| compound | system | functional | remark | EB(O 1s) − ⟨EB(O 1s, defect-free film)⟩ [eV] |
|---|---|---|---|---|
| underdense amorphous InGaZnO4 of density 5.53 g/cm³ | O atom (neighbours Ga at 1.84 Å (which has 3 O), Zn at 1.95 Å (4 O), In at 2.16 Å (6 O); 3.06 Å from the defect) at an O vacancy (charge 0; the missing O was bonded to 1 In, 2 Ga and 1 Zn; nearest metals Ga at 1.7 Å, Zn at 1.8 Å, In at 2.4 Å, Ga at 2.5 Å and Ga at 3.4 Å) | LAK ΔSCF on r2SCAN geometries | not checked against measurements; a learned potential made the glass | -1.06 |